DFT results

According to DFT (PBEsol), monoclinic PbCd$_{6}$HgSe$_{8}$ (Pm, no. 6) ((001) plane strained biaxially by +1.5%) has a distance from selenium to the furthest atom in its first coordination sphere of 2.906 angstrom and a relative change in the (001) interplanar spacing of -1.594 %.

At the PBE+D3(BJ) level, Nb2W2SSe7 (Pm) (+2% biaxial strain in the (001) plane) shows a distance from selenium to the furthest atom in its first coordination sphere of 2.621 angstrom and a relative change in the (001) interplanar spacing of -0.804 %.

At the DFT (PBE) level, orthorhombic ordered CdS₀.₁₂₅Se₀.₁₂₅Te₀.₇₅ (Pmm2) (-0.5% biaxial strain in the (100) plane) shows a distance from selenium to the furthest atom in its first coordination sphere of 2.712 angstrom and a relative change in the (100) interplanar spacing of 0.442 %.

At the PBE+D3(BJ) level, monoclinic HfSn$_{3}$S$_{3}$Se$_{5}$ (Pm, no. 6) ((001) plane strained biaxially by -2.25%) shows a distance from selenium to the furthest atom in its first coordination sphere of 2.722 angstrom and a relative change in the (001) interplanar spacing of 1.942 %.

According to rev-vdW-DF2, orthorhombic PbSe (Cmcm, no. 63) (external pressure of 3 GPa) has a distance from selenium to the furthest atom in its first coordination sphere of 3.046 angstrom and a relative volume variation of -6.606 %.

At the DFT (PBEsol) level, orthorhombic Se (Pmma, no. 51) shows a distance from selenium to the furthest atom in its first coordination sphere of 3.003 angstrom.

At the rev-vdW-DF2 level, Cd4S2SeTe (Pmm2) (at 3 GPa) shows a distance from selenium to the furthest atom in its first coordination sphere of 2.762 angstrom and a relative volume variation of -7.367 %.

According to r2SCAN+rVV10, monoclinic HfPtSe$_{4}$ (C2/m, no. 12) ((100) plane strained biaxially by -1%) has a distance from selenium to the furthest atom in its first coordination sphere of 2.661 angstrom and a relative change in the (100) interplanar spacing of 0.871 %.

According to DFT (PBEsol), triclinic Te$_{5}$Se$_{7}$ (P1, no. 1) has a distance from selenium to the furthest atom in its first coordination sphere of 2.699 angstrom.

At the DFT (PBEsol) level, triclinic Li₂H₆SeSO₁₀ (P1) (+0.8% biaxial strain in the (010) plane) shows a distance from selenium to the furthest atom in its first coordination sphere of 1.732 angstrom and a relative change in the (010) interplanar spacing of -0.344 %.

According to DFT (PBEsol), orthorhombic HgInGaSe$_{4}$ (Aem2, no. 39) (external pressure of 0.5 GPa) has a distance from selenium to the furthest atom in its first coordination sphere of 2.678 angstrom and a relative volume variation of -1.395 %.

At the DFT (PBEsol) level, CsGaOSe (Pmm2) (at 1 GPa) shows a distance from selenium to the furthest atom in its first coordination sphere of 2.413 angstrom and a relative volume variation of -2.276 %.

At the PBE+D3(BJ) level, monoclinic In$_{3}$Ga$_{3}$S$_{2}$Se$_{4}$ (Cm, no. 8) ((001) plane strained biaxially by -0.75%) shows a distance from selenium to the furthest atom in its first coordination sphere of 2.627 angstrom and a relative change in the (001) interplanar spacing of 0.341 %.

At the r2SCAN+D3(BJ) level, monoclinic Al$_{2}$Ga$_{6}$Te$_{3}$Se$_{3}$S$_{2}$ (Pm, no. 6) (external pressure of 6 GPa) shows a distance from selenium to the furthest atom in its first coordination sphere of 2.474 angstrom and a relative volume variation of -12.54 %.

At the DFT (PBEsol) level, orthorhombic Se$_{2}$MoO$_{9}$ (Cmmm, no. 65) (external pressure of 6 GPa) shows a distance from selenium to the furthest atom in its first coordination sphere of 1.820 angstrom and a relative volume variation of -4.249 %.

At the DFT (PBEsol) level, monoclinic SnGe$_{5}$Se$_{6}$ (Pm, no. 6) ((001) plane strained biaxially by +0.5%) shows a distance from selenium to the furthest atom in its first coordination sphere of 3.079 angstrom and a relative change in the (001) interplanar spacing of -0.052 %.

At the DFT (PBEsol) level, monoclinic CdMnSe$_{2}$ (Cm, no. 8) ((010) plane strained biaxially by +1.6%) shows a distance from selenium to the furthest atom in its first coordination sphere of 2.652 angstrom and a relative change in the (010) interplanar spacing of -1.776 %.

According to r2SCAN meta-GGA, LiSbSe2 (I41/amd) (+1.5% biaxial strain in the (100) plane) (remark: doubtful) has a distance from selenium to the furthest atom in its first coordination sphere of 2.991 angstrom.

At the r2SCAN+D3(BJ) level, orthorhombic Mo$_{2}$Se$_{3}$Te (Imm2, no. 44) shows a distance from selenium to the furthest atom in its first coordination sphere of 2.540 angstrom.

At the DFT (PBEsol) level, orthorhombic NbSe$_{2}$F (Amm2, no. 38) (external pressure of 2 GPa) shows a distance from selenium to the furthest atom in its first coordination sphere of 2.523 angstrom and a relative volume variation of -4.782 %.

At the DFT (PBE) level, monoclinic TaNbSe$_{3}$ (P2$_{1}$/m, no. 11) (external pressure of 6 GPa) shows a distance from selenium to the furthest atom in its first coordination sphere of 2.849 angstrom and a relative volume variation of -6.593 %.

According to PBE+D3(BJ), Mo4SSe5Te2 (Pm) (-0.75% uniaxial strain along [010]) has a distance from selenium to the furthest atom in its first coordination sphere of 2.539 angstrom and a mean transverse normal strain of 0.140 %.

At the DFT (PBEsol) level, monoclinic Pb$_{5}$Se$_{3}$Te$_{2}$ (C2/m, no. 12) ((001) plane strained biaxially by -0.5%) shows a distance from selenium to the furthest atom in its first coordination sphere of 3.100 angstrom and a relative change in the (001) interplanar spacing of 0.389 %.

According to PBE+D3(BJ), Mo4SSe7 (Pm) (+2.4% uniaxial strain along [100]) has a distance from selenium to the furthest atom in its first coordination sphere of 2.553 angstrom and a mean transverse normal strain of -0.434 %.

According to PBE+D3(BJ), Hf3ZrSe8 (C2/m) (-1.6% biaxial strain in the (100) plane) has a distance from selenium to the furthest atom in its first coordination sphere of 2.672 angstrom and a relative change in the (100) interplanar spacing of 0.588 %.

According to DFT (PBE), orthorhombic Al$_{2}$SeS (Pmn2$_{1}$, no. 31) (-0.8% axial strain in the [100] direction) has a distance from selenium to the furthest atom in its first coordination sphere of 2.466 angstrom and a mean transverse normal strain of 0.167 %.

According to r2SCAN meta-GGA, orthorhombic Cu$_{2}$GeSe$_{3}$ has a distance from selenium to the furthest atom in its first coordination sphere of 2.505 angstrom.

At the DFT (PBE) level, orthorhombic CdZnSSe (Pmm2, no. 25) (+1.6% axial strain in the [001] direction) shows a distance from selenium to the furthest atom in its first coordination sphere of 2.658 angstrom and a mean transverse normal strain of -0.628 %.

According to r2SCAN meta-GGA, monoclinic InGaTeSe (P2/m, no. 10) (+1.6% axial strain in the [001] direction) has a distance from selenium to the furthest atom in its first coordination sphere of 3.233 angstrom and a mean transverse normal strain of -0.413 %.

According to r2SCAN meta-GGA, monoclinic SnSSe (Cc, no. 9) (+0.8% axial strain in the [010] direction) has a distance from selenium to the furthest atom in its first coordination sphere of 2.542 angstrom and a mean transverse normal strain of -0.196 %.

According to rVV10, monoclinic SnGe$_{7}$SSe$_{7}$ (Pm, no. 6) (+0.75% axial strain in the [001] direction) has a distance from selenium to the furthest atom in its first coordination sphere of 2.841 angstrom.

According to DFT (PBE), orthorhombic SnPb$_{3}$Se$_{4}$ (Cmmm, no. 65) has a distance from selenium to the furthest atom in its first coordination sphere of 3.118 angstrom.